DFT results

Formula; Symmetry; System; Method; Remark; Substitution energy E_sub [eV]
Al5Cu; No. 123; Si dopant on an Al site (SiAl) (site 1 of 3), 1 of 20 replaced; SCAN+rVV10; doubtful: it includes the strain energy of another functional's geometry; 0.5